First-principles data

## OH⁻ attack in aqueous solution that breaks the Si–Si bond of SiH(OH)-Si on a (100)-type edge of a ten-atom silicon cage passivated with hydrogen, 3 additional explicit water molecules, 1 M etchant, associative mechanism
PBE0-D3(BJ)/SMD//B3LYP-D4 results
remark: this method missed its lab check
ΔG(separated reactants → reactant complex) at 25 °C: -22.4 kJ mol⁻¹
relative Gibbs energy of TS1 (Si-O bond forming and H transfer, 25 °C, separated reactants taken as zero): 43.5 kJ mol⁻¹
ΔG of the first intermediate (adduct) vs. separated reactants at 25 °C: 4.8 kJ mol⁻¹
ΔG(separated reactants → TS2) for Si–Si bond cleavage at 25 °C: 23.8 kJ mol⁻¹
Gibbs free energy of the second intermediate (bond cleaved, new group on the central atom) relative to the separated reactants at 25 °C: -16.6 kJ mol⁻¹
ΔG‡ for H transfer via TS3 measured from the separated reactants at 25 °C: -4.9 kJ mol⁻¹

## HF-aided breaking of the Si-Si bond by H2O under aqueous conditions in silicon modeled as the cluster SiH2(SiH3)-SiH3, 1 M etchant, +3 explicit H2O, direct reaction, no adduct formed
ωB97M-V/C-PCM//B3LYP-D4 results
remark: this method missed its lab check
ΔG(separated reactants → reactant complex) at 25 °C: 35.6 kJ mol⁻¹
Gibbs free energy of the transition state (Si–O formation, Si–Si cleavage and 4 H transfers) relative to the separated reactants at 25 °C: 147.2 kJ mol⁻¹
Gibbs free energy of the product complex relative to the separated reactants at 25 °C: -36.6 kJ mol⁻¹

## Si–O bond-breaking reaction of the HF2⁻ anion with the zirconium silicate cluster Si(OH)3-OZr(OH)3 in water, 3 additional explicit water molecules, 1 M etchant, associative mechanism
ωB97M-V/C-PCM//B3LYP-D4 results
remark: this method missed its lab check; includes the metal's uptake of water; the metal may hold too few waters; forms with a further bridge, which can be much lower, were left out
ΔG(separated reactants → reactant complex) at 25 °C: -64.6 kJ mol⁻¹
ΔG‡(TS1) vs. separated reactants (Si–F formation, 25 °C): -33.5 kJ mol⁻¹
ΔG of the first intermediate (adduct) vs. separated reactants at 25 °C: -44.3 kJ mol⁻¹
TS2 free energy referenced to the free reactants (H-transfer step, T = 25 °C): -21.0 kJ mol⁻¹
free energy of intermediate 2 (an adduct) with respect to the isolated reactants at 25 °C: -42.2 kJ mol⁻¹
Gibbs energy ΔG of the Si–O bond-breaking transition state TS3 at 25 °C referenced to infinitely separated reactants: -39.7 kJ mol⁻¹

## the aqueous cleavage of the Si-N bond of Si(NHSiH3)(NH2)2-NH2 (a cluster model of silicon nitride) by F⁻, 3 further explicit waters, etchant at 1 mol/L, associative path
ωB97M-V/C-PCM//B3LYP-D4 results
remark: this method missed its lab check
ΔG(separated reactants → reactant complex) at 25 °C: 31.5 kJ mol⁻¹
ΔG‡(TS1) vs. separated reactants (Si–F formation, 25 °C): 71.8 kJ mol⁻¹
ΔG of the first intermediate (adduct) vs. separated reactants at 25 °C: 46.2 kJ mol⁻¹
TS2 free energy referenced to the free reactants (H-transfer step, T = 25 °C): 55.3 kJ mol⁻¹
free energy of intermediate 2 (an adduct) with respect to the isolated reactants at 25 °C: 39.2 kJ mol⁻¹
Gibbs energy ΔG of the Si–N bond-breaking transition state TS3 at 25 °C referenced to infinitely separated reactants: 60.9 kJ mol⁻¹

## Si nitride Si-N bond cleavage by H2F3⁻ (Si(NH2)2(OH)-NHSiH3 cluster, aqueous phase), 3 additional explicit water molecules, 1 M etchant, associative mechanism
LC-ωPBE-D3(BJ)/SMD//B3LYP-D4 results
remark: this method missed its lab check
ΔG(separated reactants → reactant complex) at 25 °C: -2.6 kJ mol⁻¹
ΔG‡(TS1) vs. separated reactants (Si–F formation, 25 °C): 14.7 kJ mol⁻¹
ΔG of the first intermediate (adduct) vs. separated reactants at 25 °C: -42.6 kJ mol⁻¹
TS2 free energy vs. free reactants (2 H transfers, 25 °C): -25.9 kJ mol⁻¹
free energy of intermediate 2 (an adduct) with respect to the isolated reactants at 25 °C: -49.0 kJ mol⁻¹
G(TS3, Si-F forming) − G(separated reactants) at 25 °C: -7.9 kJ mol⁻¹

## the aqueous cleavage of the In-N bond of [In(OH)3-NH2]⁻ (a cluster model of InN in an alkali) by H3PO4, 3 further explicit waters, etchant at 1 mol/L, a path on which the metal first binds the new group
ωB97M-V/C-PCM//B3LYP-D4 results
remark: this method missed its lab check; includes the metal's uptake of water; the metal may hold too few waters
ΔG(separated reactants → reactant complex) at 25 °C: -118.2 kJ mol⁻¹
ΔG‡(TS1) vs. separated reactants (In–O formation, 25 °C): -111.9 kJ mol⁻¹
Gibbs free energy of the intermediate (bond intact, new non-water ligand on the metal) relative to the separated reactants at 25 °C: -142.4 kJ mol⁻¹
ΔG‡(TS2) with respect to the separated reactants for In–N bond scission at 25 °C: -93.1 kJ mol⁻¹
Gibbs free energy of the product complex relative to the separated reactants at 25 °C: -109.6 kJ mol⁻¹

## the aqueous cleavage of the Ge-O bond of GeCl2(OH)-OGeH3 (a cluster model of GeO2) by HF, 3 further explicit waters, etchant at 1 mol/L, associative path
ωB97M-V/C-PCM//B3LYP-D4 results
remark: this method missed its lab check
ΔG(separated reactants → reactant complex) at 25 °C: 23.3 kJ mol⁻¹
ΔG‡(TS1) relative to separated reactants (Ge–F formation + 2 H transfers, 25 °C): 32.5 kJ mol⁻¹
ΔG of the first intermediate (adduct) vs. separated reactants at 25 °C: 22.0 kJ mol⁻¹
TS2 free energy referenced to the free reactants (H-transfer step, T = 25 °C): 15.8 kJ mol⁻¹
free energy of intermediate 2 (an adduct) with respect to the isolated reactants at 25 °C: 19.6 kJ mol⁻¹
Gibbs free energy of the product complex relative to the separated reactants at 25 °C: 26.1 kJ mol⁻¹

## Si-Si bond-breaking attack of OH⁻(aq) on the Si(OH)3-SiH2OH cluster model of silicon, 3 additional explicit water molecules, 1 M etchant, associative mechanism
ωB97M-V/C-PCM//B3LYP-D4 results
remark: this method missed its lab check
ΔG(separated reactants → reactant complex) at 25 °C: -21.6 kJ mol⁻¹
ΔG‡(TS1) vs. separated reactants (Si–O formation, 25 °C): 20.9 kJ mol⁻¹
ΔG of the first intermediate (adduct) vs. separated reactants at 25 °C: 1.4 kJ mol⁻¹
ΔG(separated reactants → TS2) for Si–Si bond cleavage at 25 °C: 15.1 kJ mol⁻¹
Gibbs free energy of the second intermediate (bond cleaved, new group on the central atom) relative to the separated reactants at 25 °C: -27.4 kJ mol⁻¹
ΔG‡ for H transfer via TS3 measured from the separated reactants at 25 °C: -22.8 kJ mol⁻¹

## Si-Si bond-breaking attack of HF2⁻(aq) on the SiH(SiH3)(OH)-SiH3 cluster model of silicon, 3 additional explicit water molecules, 1 M etchant, associative mechanism
ωB97M-V/SMD//B3LYP-D4 results
remark: this method missed its lab check
ΔG(separated reactants → reactant complex) at 25 °C: 19.5 kJ mol⁻¹
ΔG‡(TS1) relative to separated reactants (Si–F formation + 2 H transfers, 25 °C): 54.5 kJ mol⁻¹
ΔG of the first intermediate (adduct) vs. separated reactants at 25 °C: 32.7 kJ mol⁻¹
ΔG(separated reactants → TS2) for Si–Si bond cleavage at 25 °C: 61.0 kJ mol⁻¹
Gibbs free energy of the second intermediate (bond cleaved, new group on the central atom) relative to the separated reactants at 25 °C: 56.7 kJ mol⁻¹
Gibbs free energy of TS3 (2 H transfers) relative to the separated reactants at 25 °C: 59.7 kJ mol⁻¹

## cleavage of the In–P bond by HCl in water for the In(OH)2(H2O)-PH2 cluster model of InP, 1 M pre-complexed etchant, +3 explicit H2O, new metal-ligand bond forms first
PBE0-D3(BJ)/SMD//B3LYP-D4 results
remark: this method missed its lab check; includes the metal's uptake of water; the metal may hold too few waters
ΔG(separated reactants → reactant complex) at 25 °C: -50.5 kJ mol⁻¹
ΔG‡(TS1) vs. separated reactants (In–Cl formation, 25 °C): -36.5 kJ mol⁻¹
free energy of intermediate 1 (bond not yet cleaved, new ligand other than water bound to the metal) at 25 °C with respect to the separated reactants: -79.1 kJ mol⁻¹
TS2 free energy referenced to the free reactants (H-transfer step, T = 25 °C): 3.7 kJ mol⁻¹
Gibbs free energy of the second intermediate (bond intact, new non-water ligand on the metal) relative to the separated reactants at 25 °C: -28.3 kJ mol⁻¹
Gibbs energy ΔG of the In–P bond-breaking transition state TS3 at 25 °C referenced to infinitely separated reactants: -22.2 kJ mol⁻¹

## Si nitride Si-N bond cleavage by OH⁻ (Si(NH2)(OH)2-N(SiH3)2 cluster, aqueous phase), 3 additional explicit water molecules, 1 M etchant, associative mechanism
PBE0-D3(BJ)/SMD//B3LYP-D4 results
remark: this method missed its lab check
ΔG(separated reactants → reactant complex) at 25 °C: -7.4 kJ mol⁻¹
relative Gibbs energy of TS1 (Si-O bond forming and H transfer, 25 °C, separated reactants taken as zero): 45.5 kJ mol⁻¹
ΔG of the first intermediate (adduct) vs. separated reactants at 25 °C: 22.9 kJ mol⁻¹
TS2 free energy referenced to the free reactants (H-transfer step, T = 25 °C): 33.6 kJ mol⁻¹
free energy of intermediate 2 (an adduct) with respect to the isolated reactants at 25 °C: 22.6 kJ mol⁻¹
G_rel of the 3rd intermediate (adduct, T = 25 °C, zero at isolated reactants): 3.5 kJ mol⁻¹

## Si nitride Si-N bond cleavage by OH⁻ (SiF3-NHSiH3 cluster, aqueous phase), 3 additional explicit water molecules, 1 M etchant, associative mechanism
DLPNO-CCSD(T)/CBS//B3LYP-D4 plus ωB97M-V/SMD solvation results
remark: this method missed its lab check
ΔG(separated reactants → reactant complex) at 25 °C: 5.2 kJ mol⁻¹
relative Gibbs energy of TS1 (Si-O bond forming and H transfer, 25 °C, separated reactants taken as zero): 37.4 kJ mol⁻¹
ΔG of the first intermediate (adduct) vs. separated reactants at 25 °C: -71.5 kJ mol⁻¹
TS2 free energy referenced to the free reactants (H-transfer step, T = 25 °C): -5.1 kJ mol⁻¹
free energy of intermediate 2 (an adduct) with respect to the isolated reactants at 25 °C: -11.1 kJ mol⁻¹
G_rel of the 3rd intermediate (adduct, T = 25 °C, zero at isolated reactants): -37.2 kJ mol⁻¹